rev-vdW-DF2 gives an adlayer of SiF on Si-terminated tetragonal WSi2(112) (1.24 nm² cell) (remark: the surface itself rearranges; lies above a mixture of thinner and denser layers in rev-vdW-DF2) a work function at a coverage of 3.2 per nm² of 5.42 eV and an average Bader charge per adsorbate at a coverage of 3.2 nm⁻² of -0.02 e. LAK on r2SCAN geometries predicts that an O atom (bonded to 2 In and 2 Ga; 3.59 Å from the defect) at an O vacancy holding two H (charge +2; as one H on metal and a hydroxyl; the missing O was bonded to 1 In, 1 Ga and 2 Zn; nearest metals Ga at 1.7 Å, Zn at 2.1 Å, Zn at 2.3 Å, In at 2.8 Å and Ga at 3.5 Å) in amorphous mixed oxide of indium, gallium and zinc in the atomic proportions 1:3:2 (remark: such values missed their lab check; a learned potential made the glass) has an electric quadrupole coupling constant C_Q of the O-17 nucleus of -1.63 MHz. a collision-limit estimate on ωB97M-V//PBE0-D3(BJ) predicts that the gas-phase reaction MnH(CO)5 → Mn(CO)5 + H (remark: not checked against measurements) has an upper-bound log10 k(p→∞) at 200 °C, with k in s⁻¹ of -14.6, an upper-bound log10 k(p→∞) at 300 °C, with k in s⁻¹ of -9.1 and an upper-bound log10 k(p→∞) at 400 °C, with k in s⁻¹ of -5.2. r2SCAN with half a core hole gives an O atom (of a hydroxyl; neighbours Zn at 1.94 Å (which has 4 O), In at 2.09 Å (5 O); H at 0.972 Å; 0.97 Å from the defect) at interstitial H (charge +1; as a hydroxyl; nearest metals In at 2.6 Å, Ga at 2.7 Å, Zn at 2.7 Å, Zn at 2.8 Å and Ga at 3.0 Å) in amorphous-phase InGaZnO4 (smeared by 1 eV, energy axis anchored to the peak position measured for ZnO) (remark: such values missed their lab check; a learned potential made the glass) an O K-edge absorption threshold (taken at a cross-section of 0.25 Mb) of 533.16 eV, a spectral centroid E_c of the oxygen K-edge absorption in the range 528 to 548 eV of 540.15 eV, an O K-edge XANES peak energy (peak 1 of 3) of 535.8 eV, a position of the 2nd of 3 oxygen K-edge absorption peaks of 538.0 eV and a position of the 3rd of 3 oxygen K-edge X-ray absorption peaks of 541.2 eV. DD-PBE0 on HSE06 geometries predicts that N on O's site next to Si on Hf's site in monoclinic HfO2 (P21/c) (charge 0, spin 1/2, on the O site with 4 Hf at a mean 2.20 Å, about C1 symmetry, nucleus: Hf with 6 O at 2.03 to 2.23 Å and 1 N at 2.44 Å, 2.44 Å from the atom with the most spin) (remark: this charge is never the stable one) has a Voronoi spin population of the atom of 0.004 electrons. ωB97M-V//ωB97X-D3(BJ) gives gaseous CCl2Br (name: bromodichloromethyl radical) an adiabatic ionization energy of 7.91 eV. transition-state theory on rev-vdW-DF2//r2SCAN+rVV10 predicts that tricarbonyl(trimethylenemethane)ruthenium adsorbed on a full inhibitor layer of bis(dimethylamino)dimethylsilane (bound by SiMe2(NMe2)2 → SiC6H17N2* + ½ H2; 0.7 per nm²) on clean cobalt (0001) surface (slab cell with a surface area of 1.47 nm²) (remark: not checked against measurements; with estimated vibrations) has an Arrhenius desorption activation energy of the intact molecule at 250 °C of 2.29 eV, a decadic logarithm of the molecular desorption rate constant in s⁻¹ at 150 °C of -9.1, a decadic logarithm of the molecular desorption rate constant in s⁻¹ at 250 °C of -3.9 and a decadic logarithm of the molecular desorption rate constant in s⁻¹ at 350 °C of -0.3. r2SCAN+rVV10 gives t-phase ZrO2 (space group P42/nmc) with 6.25 cation% Si (ε_xx = ε_yy = -3% referred to the polar phase's (001) plane, this phase's own lowest-energy orientation, one SQS realization, Zr30Si2O64) (remark: the tetragonal cell is distorted, and is tetragonal only on average) a mean Born charge of silicon of 3.95 e, a mean Born charge of zirconium of 5.35 e and a mean Born charge of oxygen of -2.63 e.